Calculated properties

| crystal | space group | measured | functional | remark | result |
|---|---|---|---|---|---|
| Na₅Ni₂(CO₃)₂(PO₄)₂ | Pm | - | HSE06 | - | sizes of the largest moments within atomic spheres (Ni) 1.73 μB; sizes of the largest moments within atomic spheres (O) 0.11 μB |
| CaFeO₂Br | C2/m | - | HSE06 | - | sizes of the largest moments within atomic spheres (Fe) 3.87 μB; sizes of the largest moments within atomic spheres (O) 0.11 μB |
| RbNaMnCl₆ (rubidium sodium manganese chloride) | P312 | - | HSE06 | - | sizes of the largest moments within atomic spheres (Mn) 3.17 μB |
| Cs₂IrS₂ (cesium iridium sulfide) | Immm | - | HSE06 | - | sizes of the largest moments within atomic spheres (Ir) 0.55 μB; sizes of the largest moments within atomic spheres (S) 0.10 μB |
| Rb₂PaU₃O₁₂ (rubidium protactinium uranium oxide) | R3̄m | - | HSE06 | - | sizes of the largest moments within atomic spheres (U) 0.85 μB |
| ZnFeSnF6 | C2 | - | HSE06 | - | sizes of the largest moments within atomic spheres (Fe) 3.43 μB |
| LiZn₂V₃O₈ (lithium zinc vanadium oxide) | C2/c | - | HSE06 | - | sizes of the largest moments within atomic spheres (V) 1.46 μB |
| Li5Mn5O12 | C2/m | - | HSE06 | - | sizes of the largest moments within atomic spheres (Mn) 3.31 μB |
| LiZnFeF₆ (lithium zinc iron fluoride) | P321 | - | HSE06 | - | sizes of the largest moments within atomic spheres (Fe) 4.12 μB |
| CrTa₃(PO₄)₆ | R3 | - | HSE06 | - | sizes of the largest moments within atomic spheres (Cr) 2.45 μB |
| attakolite (CaMnAl₄SiO₃(PO₄)₃(OH)₅) | - | - | HSE06 | - | sizes of the largest moments within atomic spheres (Mn) 4.23 μB |
| Ni₄GeVO₈ | I4̄m2 | - | HSE06 | - | sizes of the largest moments within atomic spheres (Ni) 1.70 μB; sizes of the largest moments within atomic spheres (V) 0.74 μB; sizes of the largest moments within atomic spheres (O) 0.10 μB |
| CaLaFeSnO₆ | Pc | - | HSE06 | - | sizes of the largest moments within atomic spheres (Fe) 4.05 μB |
| Ca₂TiTaO₆ (calcium titanium tantalum oxide) | C2/m | - | HSE06 | - | sizes of the largest moments within atomic spheres (Ti) 0.66 μB |
| CaMg14TiO16 | P4/mmm | - | HSE06 | - | sizes of the largest moments within atomic spheres (Ti) 1.31 μB |
| CaAcCr₂O₈ (calcium actinium chromium oxide) | I4̄m2 | - | HSE06 | - | sizes of the largest moments within atomic spheres (Cr) 0.75 μB |
| Ti2I2BrCl | Pmn21 | - | HSE06 | - | sizes of the largest moments within atomic spheres (Ti) 1.57 μB |
| Sr₃ScTi₂O₉ (strontium scandium titanium oxide) | P3̄m1 | - | HSE06 | - | sizes of the largest moments within atomic spheres (O) 0.15 μB |
| iron(III) molybdate | P1̄ | Fe2Mo3O12 (monoclinic, P21/c): ordered moment 4.34 μB (for Fe, 2 K, average over the Fe sites, powder neutron diffraction) | HSE06 | - | sizes of the largest moments within atomic spheres (Fe) 4.02 μB; sizes of the largest moments within atomic spheres (O) 0.12 μB |
| Y₅V₂O₁₂ (yttrium vanadium oxide) | C2/m | - | HSE06 | - | sizes of the largest moments within atomic spheres (V) 0.42 μB |
| Li4RhTiO6 | C2 | - | HSE06 | - | sizes of the largest moments within atomic spheres (Rh) 0.58 μB |
| Ba₂MnTiO₆ (barium manganese titanium oxide) | Fm3̄m | - | HSE06 | - | sizes of the largest moments within atomic spheres (Mn) 2.67 μB |
| Sr₂Ca₂Bi₂Cu₃O₁₀ | I4/mmm | - | HSE06 | - | sizes of the largest moments within atomic spheres (Cu) 0.62 μB |
| CoTcCl₆ (cobalt technetium chloride) | C2/m | - | HSE06 | - | sizes of the largest moments within atomic spheres (Co) 2.67 μB; sizes of the largest moments within atomic spheres (Tc) 2.12 μB |
| Ce₂PmSmN₄ (cerium promethium samarium nitride) | P2/m | - | HSE06 | 4f moments left out | sizes of the largest moments within atomic spheres (Ce) 0.82 μB |
| Rb2Cu(SO4)2·6H2O | P21/c | - | HSE06 | - | sizes of the largest moments within atomic spheres (Cu) 0.81 μB |
| Ba₄Cu₃SnO₉ (barium copper tin oxide) | Pm3̄n | - | HSE06 | - | sizes of the largest moments within atomic spheres (Cu) 0.66 μB |
| NaAl₂Br₈ (sodium aluminum bromide) | C2/m | - | HSE06 | - | sizes of the largest moments within atomic spheres (Br) 0.17 μB |
| Mg₂ZnNiO₄ (magnesium zinc nickel oxide) | P2/m | - | HSE06 | - | sizes of the largest moments within atomic spheres (Ni) 1.71 μB |
| Ni(NO₃)₃ | Ima2 | - | HSE06 | - | sizes of the largest moments within atomic spheres (Ni) 1.48 μB |
| K3Tl3AgBr8 | C2/m | - | HSE06 | - | sizes of the largest moments within atomic spheres (Ag) 0.34 μB; sizes of the largest moments within atomic spheres (Br) 0.14 μB |
| Mn₂O(PO₄) | P1̄ | - | HSE06 | - | sizes of the largest moments within atomic spheres (Mn) 4.12 μB |